First-principles data

Calculations on the gas-phase reaction SiH4 + H2S → SiH3(SH) + H2 with CCSD(T)//PBE0-D3(BJ) (remark: not checked against measurements) yield a reaction enthalpy change, ΔH_rxn (298 K) of -35.5 kJ/mol. Calculations on the gas-phase reaction Si(OCH3)3(CH2CH2CH3) + SiH(NH2)3 → SiH(OCH3)2(CH2CH2CH3) + Si(NH2)3(OCH3) (second reactant: a molecular model of a hydride on nitride; surface modeled: silicon nitride) with PBE0-D3(BJ)//ωB97X-D3(BJ) (remark: not checked against measurements) yield an enthalpy change from reactants to products at 298 K of 1.0 kJ/mol. With rev-vdW-DF2//PBE0-D3(BJ), we obtain for the gas-phase reaction Al(C2H5)I2 → Al(C2H5)I + I (remark: not checked against measurements) a molar enthalpy of reaction at 298 K of 321.2 kJ/mol. With PW6B95-D3(BJ)//ωB97X-D3(BJ), we obtain for the gas-phase ligand exchange RhCl(PF3)2 + BH3 → RhH(PF3)2 + BH2Cl (remark: not checked against measurements) an enthalpy change from reactants to products at 298 K of -5.5 kJ/mol. Calculations on the gas-phase protolysis Ir(acac)(CO)2 + CH3OH → Ir(CH3O)(CO)2 + Hacac (Hacac: acetylacetone (enol), acac: acetylacetonate) with PW6B95-D3(BJ)//ωB97X-D3(BJ) (remark: the same calculation in ωB97M-V missed its lab check on transition metals' reaction enthalpies) yield an enthalpy change from reactants to products at 298 K of 141.2 kJ/mol. With ωB97M-V//ωB97X-D3(BJ), we obtain for the ligand-exchange pathway from Ga(CH3)3 + BCl3 to Ga(CH3)2Cl + BCl2CH3 in the gas phase (remark: not checked against measurements) an enthalpy change from reactants to products at 298 K of -91.7 kJ/mol, a reaction Gibbs energy ΔrG at 100 °C and 1 bar of -96.3 kJ/mol, a reaction Gibbs energy ΔrG at 200 °C and 1 bar of -97.5 kJ/mol, a reaction Gibbs energy ΔrG at 300 °C and 1 bar of -98.5 kJ/mol and a reaction Gibbs energy ΔrG at 400 °C and 1 bar of -99.6 kJ/mol. With PBE0-D3(BJ), we obtain for the gas-phase reaction Ru(hfac)2(CO)2 → Ru(hfac)2(CO) + CO (hfac: hexafluoroacetylacetonate) (remark: the same calculation in ωB97M-V missed its lab check) a molar enthalpy of reaction at 298 K of 178.7 kJ/mol and a reaction entropy at 298 K and 1 bar of 154 J/(mol K). Calculations on the gas-phase reaction Ru(cymene)(tmm) → Ru(cymene) + tmm (cymene: p-cymene, tmm: trimethylenemethane) with ωB97M-V//PBE0-D3(BJ) (remark: not checked against measurements; unsure, as CCSD(T) disagrees; a species has a lower, rearranged form) yield a molar enthalpy of reaction at 298 K of 485.8 kJ/mol. With CCSD(T)//PBE0-D3(BJ), we obtain for the gas-phase reaction ZnMe(NEt2) → ZnMe(NHEt) + C2H4 (remark: not checked against measurements) a reaction enthalpy change, ΔH_rxn (298 K) of 81.7 kJ/mol. Calculations on the gas-phase reaction CoCp(CO) + SiF(OH)(OSiH3)2 → CoH(OSiF(OSiH3)2)Cp(CO) (second reactant: a molecular model of a silanol beside a fluoride; surface modeled: silica) with r2SCAN-D4//ωB97X-D3(BJ) (remark: not checked against measurements; a species has a lower, rearranged form) yield an enthalpy change from reactants to products at 298 K of -36.0 kJ/mol. Calculations on the gas-phase oxidative addition RhCp(CO) + H2O → RhHCp(OH)(CO) with r2SCAN-D4//ωB97X-D3(BJ) (remark: the same calculation in ωB97M-V missed its lab check on transition metals' reaction enthalpies) yield an enthalpy change from reactants to products at 298 K of -67.7 kJ/mol. With r2SCAN-D4//PBE0-D3(BJ), we obtain for the gas-phase reaction CHCCHCHCHO → CHCHCCH + HCO (remark: not checked against measurements) a molar enthalpy of reaction at 298 K of 398.1 kJ/mol. Calculations on the gas-phase reaction Hf(N(CH3)2)4 → Hf(N(CH3)2)3(CH3N) + CH3 with ωB97M(2)//PBE0-D3(BJ) (remark: not checked against measurements) yield a molar enthalpy of reaction at 298 K of 354.6 kJ/mol. Calculations on the gas-phase reaction CH3CH2CH2CH2CH3 → CH3CH2CH2 + C2H5 with CCSD(T)//PBE0-D3(BJ) yield a molar enthalpy of reaction at 298 K of 367.4 kJ/mol. With PW6B95-D3(BJ)//ωB97X-D3(BJ), we obtain for the gas-phase insertion NbF5 + SiCl2 → Nb(SiCl2F)F4 (remark: the same calculation in ωB97M-V missed its lab check on transition metals' reaction enthalpies) an enthalpy change from reactants to products at 298 K of -118.0 kJ/mol. Calculations on the gas-phase addition reaction of MoO2F2 with SiH4 giving MoO(SiH3)(OH)F2 with PBE0-D3(BJ)//ωB97X-D3(BJ) (remark: not checked against measurements) yield an enthalpy change from reactants to products at 298 K of 36.6 kJ/mol.